## RhAsSe$_3$ (R-3)
rev-vdW-DF2 results
density: 6.07 g/cm³
energy above competing phases: 198 meV/atom

## Ni$_2$FeO$_4$ (Fd-3m)
DFT (r2SCAN) results
density: 5.73 g/cm³
energy above competing phases: -8 meV/atom
cohesive energy: 4.98 eV/atom
states at Fermi level: 0.37 per eV per atom

## CePtIn (P-62m)
DFT (PBE) results
density: 10.83 g/cm³
energy above competing phases: -50 meV/atom
cohesive energy: 4.99 eV/atom
states at Fermi level: 1.56 per eV per atom

## Sr2Ir2Sn (C2/c)
DFT (r2SCAN) results
density: 9.09 g/cm³
cohesive energy: 4.77 eV/atom
states at Fermi level: 0.19 per eV per atom

## CeIr3B (Pm-3m)
DFT (PBE) results
density: 15.57 g/cm³
energy above competing phases: 116 meV/atom
cohesive energy: 7.08 eV/atom
states at Fermi level: 0.94 per eV per atom

## KNi$_2$O$_4$ (R-3m)
DFT (r2SCAN) results
density: 4.19 g/cm³
cohesive energy: 4.32 eV/atom

## Ni$_5$O$_6$ (P4/mmm)
r2SCAN+U results
density: 6.16 g/cm³
states at Fermi level: 0.402 per eV per atom

## LiCuF$_4$ (P-3)
DFT (r2SCAN) results
density: 4.01 g/cm³
cohesive energy: 3.66 eV/atom

## sodium beryllium borate fluoride (NaBe$_2$(BO$_3$)F$_2$) (P321)
DFT (r2SCAN) results
density: 2.26 g/cm³
energy above competing phases: 56 meV/atom
cohesive energy: 5.73 eV/atom

## Li3Nd2ErSe2S4 (P-3m1)
DFT (r2SCAN) results
density: 4.72 g/cm³
energy above competing phases: 26 meV/atom

## La$_2$PtP$_2$ (P6$_3$/mmc)
DFT (r2SCAN) results
density: 7.45 g/cm³
energy above competing phases: 7 meV/atom
cohesive energy: 5.72 eV/atom
states at Fermi level: 0.23 per eV per atom

## Li2NiF5 (P-1)
r2SCAN+U results
density: 3.37 g/cm³
energy above competing phases: 30 meV/atom

## Tm$_3$Pt (Pnma)
DFT (r2SCAN) results
density: 11.21 g/cm³
states at Fermi level: 0.949 per eV per atom

## caesium cyanide (CsCN) (R3m)
r2SCAN+rVV10 results
density: 3.62 g/cm³
cohesive energy: 4.85 eV/atom
experiment: CsCN (Pm-3m): density 3.34 g/cm³

## Cs2Pb2Te3 (I213)
DFT (r2SCAN) results
density: 4.39 g/cm³
energy above competing phases: 51 meV/atom

## Mo2CrSi6 (I4/mmm)
DFT (r2SCAN) results
density: 5.94 g/cm³
energy above competing phases: 17 meV/atom
cohesive energy: 5.14 eV/atom
states at Fermi level: 0.06 per eV per atom